Calculated properties

CoCd<sub>4</sub>Po<sub>5</sub> (I-4) by r2SCAN+rVV10 -> cohesive energy of the solid 2.42 eV atom⁻¹, mass density 7.22 g/cm3, spin-orbit-corrected formation energy per atom -0.081 eV atom⁻¹
BaPt<sub>2</sub>Si<sub>2</sub> (Fddd) by r2SCAN meta-GGA -> free-carrier plasma frequency 3.78 eV, square root of the mean-square Fermi velocity 5.05 ×10⁵ m/s, figure of merit ρ<sub>0λ</sub> 18.7 ×10⁻¹⁶ Ω m², smallest intraband plasma frequency 3.21 eV, highest plasma frequency ω<sub>p</sub> in any direction 4.30 eV, electrical resistivity times electron mean free path (ρ·λ) for transport along the best axis 16.0 ×10⁻¹⁶ Ω m²